Calculated properties

| Compound | Symmetry | Case | Functional | Result |
|---|---|---|---|---|
| rock salt PbSe | - | under biaxial strain of +1% in the (111) plane | PBEsol | wavenumber of the lowest-lying optical phonon at the Brillouin zone centre (negative if imaginary) 47.18 cm⁻¹ |
| RuCrCl3Br3 | R3, No. 146 | - | rev-vdW-DF2 | V/N 24 A^3/atom |